DFT results

Calculations on BiRuF6 [R-3] with HSE yield a net magnetic moment μ of 0.12 Bohr magnetons per atom.

With HSE, we obtain for CrMgRbCsH₆ [P3m1, No. 156] (spins alternating (10-11) planes) a net magnetic moment μ of 0.00 Bohr magnetons per atom.

With HSE, we obtain for Re₂Ba₆N₆O [R3̄, No. 148] (+1.6% biaxial strain in the (0001) plane, other dimensions held) a net magnetic moment μ of 0.00 Bohr magnetons per atom.

With PBEsol+SOC, we obtain for Co₅Si [P3̄m1, No. 164] a net magnetic moment μ of 1.17 Bohr magnetons per atom.

With GGA-PBEsol, we obtain for MnCo [P4/mmm, No. 123] a net magnetic moment μ of 0.00 Bohr magnetons per atom.

With HISS, we obtain for Mn3Sn [P63/mmc] (+1.2% shear strain between [0001] and [1-100]) a net magnetic moment μ of 2.80 Bohr magnetons per atom.

Calculations on Nb2Mn3Al [Cmmm] with GGA-PBEsol yield a net magnetic moment μ of 0.27 Bohr magnetons per atom.

Calculations on Al₉CoRuMo [R3, No. 146] with GGA-PBEsol yield a net magnetic moment μ of 0.10 Bohr magnetons per atom.